First-principles data

Q: What does transition-state theory on HSE06-D3(BJ)//r2SCAN+rVV10 give for the reaction C3H9OSi* + H* → C3H10OSi at a full inhibitor layer of (diethylamino)trimethylsilane (bound by SiMe3(NEt2) + H* → SiC3H9* + C4H11N; 2.8 per nm²) on amorphous SiO<sub>2</sub> with 4.1 OH/nm² (1.45 nm² surface unit cell) (remark: r2SCAN+rVV10 missed its lab check on layers' densities and losses; one patch of a glass that a learned potential made; the slab has a lower form; with estimated vibrations)?
A: The E<sub>a</sub>,des of the gaseous product at 250 °C (Arrhenius) is 0.63 eV and the log10(k<sub>des</sub>/s⁻¹) of the gaseous product at 250 °C is 11.4.